{"formula": "Pt6Si5", "sg": "P21/m", "xc": "DFT-r2SCAN", "ratio of the second-greatest to the greatest of the three principal plasma energies": 0.59, "share of sunlight that a flat surface absorbs [%]": 50, "transmittance of daylight through a film 10 nm thick [%]": 23, "plasmonic quality −ε1/ε2 at 633 nm": 0.00, "reflectance at 633 nm [%]": 49, "contrast of the reflectance between polarisations at 633 nm [points]": 5}